crystal & system & theory & remark & result \\
\hline
(2×2)-O/Ru(0001) (0.25 ML, hcp hollow) & Ta atom (bonded to 5 F, and to O of the surface) of intact adsorbed TaF5, at a coverage of 0.99/nm² & r²SCAN+rVV10 & - & shortest bond length Ta-F 1.85 Å; longest bond length Ta-F 2.01 Å; bond length Ta-O (to the surface) 2.09 Å; height above the adsorbate-free surface's top heavy atom 2.0 Å \\
bare Rh(111) & Ta atom (bonded to 5 F, and to Rh of the surface) of intact adsorbed TaF5, coverage 1.01 per nm² & r²SCAN+rVV10 & - & shortest bond length Ta-F 1.87 Å; longest bond length Ta-F 1.99 Å; bond length Ta-Rh (to the surface) 2.65 Å; height above the adsorbate-free surface's top heavy atom 2.6 Å \\
amorphous Al$_{2}$O$_{3}$ with 7.2 OH groups/nm² & Ta atom (bonded to 5 F, and to 3 O of the surface) of intact adsorbed TaF5, at a coverage of 0.90/nm² & r²SCAN+rVV10 & one small patch, and a learned potential made the glass; the surface is metastable, as it has a lower form; a bond of the surface opens & shortest bond length Ta-F 1.87 Å; longest bond length Ta-F 2.15 Å; shortest bond length Ta-O (to the surface) 2.21 Å; longest bond length Ta-O (to the surface) 2.67 Å; height above the adsorbate-free surface's top heavy atom 0.4 Å \\